Calculated properties

A substitutional Mo impurity at the Si site in 4H-SiC (4H polytype, quasi-cubic (k) Si site, charge +2) was studied in r²SCAN + T-matrix (remark: not checked against measurements; the defect's scattering is probably a little low; a charged defect's resonance can depend on the cell's size), where its lowest phonon scattering resonance frequency (sharp or broad) from phase-shift analysis equals 4.9 THz.